Calculated properties

self-diffusion within the plane of the (10-11)[1-210] symmetric tilt grain boundary of Ti (hcp) by DFT (r2SCAN) (remark: this method missed its lab check) => vacancy migration barrier along [1-210] (Ti vacancy) 0.27 eV, titanium self-interstitial migration barrier, [1-210] direction 0.25 eV, titanium self-interstitial migration barrier, [10-1-2] direction 0.71 eV